First-principles data

Task: estimate the r2SCAN meta-GGA result for CmTeF (space group P4/nmm).
Answer: mean Bader charge (Cm) 1.89 e, mean Bader charge (Te) -1.04 e and mean Bader charge (F) -0.85 e

Q: What does r2SCAN meta-GGA give for Zr3Cu2In3 (space group P-62m)?
A: The mean Bader charge (Zr) is 1.28 e, the mean Bader charge (Cu) is -1.08 e and the mean Bader charge (In) is -0.56 e.

Task: estimate the r²SCAN+rVV10 result for CsK2AgCl4 (space group Cmcm).
Answer: mean Bader charge (Cs) 0.87 e, mean Bader charge (K) 0.85 e, mean Bader charge (Ag) 0.53 e and mean Bader charge (Cl) -0.77 e

Task: estimate the r2SCAN meta-GGA result for Sr2Cu3Sn5 (space group Ibam).
Answer: mean Bader charge (Sr) 1.39 e, mean Bader charge (Cu) -0.38 e and mean Bader charge (Sn) -0.33 e

Task: estimate the r²SCAN+rVV10 result for EuMg5Bi2Sb2 (space group P-3m1).
Answer: mean Bader charge (Eu) 1.35 e, mean Bader charge (Mg) 1.54 e, mean Bader charge (Bi) -2.29 e and mean Bader charge (Sb) -2.24 e

Task: estimate the r2SCAN meta-GGA result for Dy5Si3B (space group P63/mcm).
Answer: mean Bader charge (Dy) 1.46 e, mean Bader charge (Si) -1.89 e and mean Bader charge (B) -1.63 e

Task: estimate the r2SCAN meta-GGA result for Er4PdGa12 (space group Im-3m).
Answer: mean Bader charge (Er) 1.47 e, mean Bader charge (Pd) -0.86 e and mean Bader charge (Ga) -0.42 e

Q: What does r2SCAN meta-GGA give for Ta4Al5 (space group I4/mmm)?
A: The mean Bader charge (Ta) is -0.32 e and the mean Bader charge (Al) is 0.26 e.

Q: What does r2SCAN meta-GGA give for Ti6WFe5 (space group Immm)?
A: The mean Bader charge (Ti) is 1.19 e, the mean Bader charge (W) is -1.43 e and the mean Bader charge (Fe) is -1.14 e.

Task: estimate the r2SCAN meta-GGA result for BaAcGa3O7 (space group Cmm2).
Answer: mean Bader charge (Ba) 1.62 e, mean Bader charge (Ga) 1.89 e, mean Bader charge (Ac) 2.35 e and mean Bader charge (O) -1.38 e

Q: What does r²SCAN+rVV10 give for Eu11Zn6Sb12 (space group C2/m)?
A: The mean Bader charge (Eu) is 1.30 e, the mean Bader charge (Zn) is 0.14 e and the mean Bader charge (Sb) is -1.26 e.

Task: estimate the r2SCAN meta-GGA result for Laves phase Ti2Ni3Si.
Answer: mean Bader charge (Ti) 1.34 e, mean Bader charge (Ni) -0.79 e and mean Bader charge (Si) -0.32 e

Task: estimate the r2SCAN meta-GGA result for 54R-ZnS (space group R3m).
Answer: mean Bader charge (Zn) 0.96 e and mean Bader charge (S) -0.96 e

Task: estimate the r2SCAN meta-GGA result for TiMoGe4 (space group Cmmm).
Answer: mean Bader charge (Ti) 1.29 e, mean Bader charge (Mo) 0.36 e and mean Bader charge (Ge) -0.41 e

Q: What does r2SCAN meta-GGA give for AuIn2S3Cl (space group R-3m)?
A: The mean Bader charge (Au) is 0.24 e, the mean Bader charge (In) is 1.46 e, the mean Bader charge (S) is -0.83 e and the mean Bader charge (Cl) is -0.66 e.

Task: estimate the r²SCAN+U result for FeV(PO4)2F2 (space group P-1).
Answer: mean Bader charge (Fe) 2.11 e, mean Bader charge (V) 2.53 e, mean Bader charge (P) 3.90 e, mean Bader charge (O) -1.39 e and mean Bader charge (F) -0.66 e

Task: estimate the r2SCAN meta-GGA result for Y3Mg3RhIrCu (space group P-6).
Answer: mean Bader charge (Y) 1.57 e, mean Bader charge (Mg) 1.36 e, mean Bader charge (Rh) -2.76 e, mean Bader charge (Ir) -3.08 e and mean Bader charge (Cu) -2.95 e

Task: estimate the r2SCAN meta-GGA result for TiRhPtZn (space group F-43m).
Answer: mean Bader charge (Ti) 1.59 e, mean Bader charge (Rh) -0.74 e, mean Bader charge (Pt) -1.28 e and mean Bader charge (Zn) 0.43 e

Task: estimate the r2SCAN meta-GGA result for Pr5Sn4 (space group Pnma).
Answer: mean Bader charge (Pr) 1.36 e and mean Bader charge (Sn) -1.70 e

Q: What does r2SCAN meta-GGA give for Pd4CuAg (space group P4/mmm)?
A: The mean Bader charge (Pd) is -0.10 e, the mean Bader charge (Cu) is 0.27 e and the mean Bader charge (Ag) is 0.13 e.

Task: estimate the r2SCAN meta-GGA result for Ag3Zn12Ga (space group P4/mmm).
Answer: mean Bader charge (Ag) -0.36 e, mean Bader charge (Zn) 0.10 e and mean Bader charge (Ga) -0.14 e

Q: What does r2SCAN meta-GGA give for Cs2RbScF6 (space group Fm-3m)?
A: The mean Bader charge (Cs) is 0.93 e, the mean Bader charge (Rb) is 0.90 e, the mean Bader charge (Sc) is 2.23 e and the mean Bader charge (F) is -0.83 e.

Q: What does r2SCAN meta-GGA give for SrAlOsO6 (space group P312)?
A: The mean Bader charge (Sr) is 1.72 e, the mean Bader charge (Al) is 2.59 e, the mean Bader charge (Os) is 2.78 e and the mean Bader charge (O) is -1.18 e.

Task: estimate the r2SCAN meta-GGA result for Sc2ZrIr9 (space group P4/mmm).
Answer: mean Bader charge (Sc) 1.64 e, mean Bader charge (Zr) 1.86 e and mean Bader charge (Ir) -0.57 e